Calculated properties

Task: estimate the r2SCAN ΔSCF result for a Zn atom (neighbours O at 2.07, 2.08, 2.11, 2.16 and 2.16 Å; nearest metal Zn at 2.71 Å; 3.2 Å from the defect) at interstitial H (charge +1; as a hydroxyl; nearest metals Zn at 2.4 Å, In at 2.7 Å, In at 2.9 Å, Zn at 2.9 Å and In at 2.9 Å) in am-InGaZnO4 (remark: not checked against measurements; a learned potential made the glass; includes a lasting rearrangement of the glass; without the cell's charged background, about 0.2 eV higher per unit of positive charge).
Answer: EB(Zn 2p) − ⟨EB(Zn 2p, defect-free film)⟩ 0.25 eV

Task: estimate the r2SCAN ΔSCF result for a Zn atom (neighbours O at 1.90, 1.95 and 2.02 Å; H at 1.68 Å; nearest metal Zn at 2.63 Å; 1.68 Å from the defect) at interstitial H (charge -1; as H on metal; nearest metals Zn at 1.7 Å, Zn at 1.7 Å, In at 2.5 Å, Ga at 3.0 Å and Zn at 3.2 Å) in non-crystalline In–Ga–Zn oxide with [In]:[Ga]:[Zn] = 2:1:1 (remark: not checked against measurements; a learned potential made the glass; usually not the lowest form at this charge; without the cell's charged background, about 0.2 eV higher per unit of positive charge).
Answer: EB(Zn 2p) − ⟨EB(Zn 2p, defect-free film)⟩ -0.52 eV

Task: estimate the LAK ΔSCF on r2SCAN geometries result for a Zn atom (neighbours O at 1.95, 1.96 and 2.15 Å; H at 1.64 Å; nearest metal Ga at 2.81 Å; 1.64 Å from the defect) at an O vacancy holding one H (charge -1; as H on metal; the missing O was bonded to 2 Ga and 2 Zn; nearest metals Ga at 1.5 Å, Ga at 1.6 Å, Zn at 1.9 Å, Zn at 2.4 Å and Zn at 2.9 Å) in amorphous Ga-Zn oxide (Ga:Zn = 1:1) (remark: not checked against measurements; a learned potential made the glass; metals trap two of the electrons, and in HSE06 such forms are almost never as stable as charge +1; without the cell's charged background, about 0.2 eV higher per unit of positive charge).
Answer: EB(Zn 2p) − ⟨EB(Zn 2p, defect-free film)⟩ -0.25 eV

Q: What does r2SCAN ΔSCF give for a Zn atom (neighbours O at 1.91, 1.95 and 2.00 Å; H at 1.70 Å; nearest metal Ga at 2.85 Å; 1.7 Å from the defect) at an O vacancy holding one H (charge +1; as H on metal; the missing O was bonded to 1 Ga and 3 Zn; nearest metals Zn at 1.7 Å, Zn at 1.9 Å, Zn at 2.1 Å, Ga at 2.7 Å and In at 3.5 Å) in non-crystalline In–Ga–Zn oxide with [In]:[Ga]:[Zn] = 1:2:1 (remark: not checked against measurements; a learned potential made the glass; without the cell's charged background, about 0.2 eV higher per unit of positive charge)?
A: The EB(Zn 2p) − ⟨EB(Zn 2p, defect-free film)⟩ is 0.32 eV.